Computed values

[rev-vdW-DF2] surface reaction CH2CH_ads → CH2C_ads + H_ads on single-crystal Ir(100) (remark: this method missed its lab check): activation barrier relative to the adsorbed reactant = 0.80 eV
[r2SCAN+rVV10//rev-vdW-DF2] the reaction CCCHCHCC* → CCHCHCC* + C* on Rh(100) (remark: the same calculation in rev-vdW-DF2 missed its lab check): activation barrier relative to the adsorbed reactant = 1.41 eV
[RPBE//rev-vdW-DF2] dissociation of adsorbed Mo((CH3)3CN)2(N(CH3)2)2 into Mo((CH3)3CN)(N(CH3)2)2 and (CH3)3CN, both adsorbed, on molybdenum (321) precovered by 5.4 Si atoms per square nanometre, supercell area of 1.67 nm² (remark: the reactant is unbound in this method, so this means little): activation barrier relative to the adsorbed reactant = 0.48 eV
[rev-vdW-DF2] reaction Ru(C2H5)Cp(CO)2* → Ru(C2H5)Cp(CO)* + CO* on Ru(10-15) precovered with 8.9 NH per nm², supercell area of 1.69 nm² (remark: this method missed its lab check on clean surfaces' barriers): activation barrier relative to the adsorbed reactant = 0.49 eV, TS energy vs. gas-phase reactant = -1.14 eV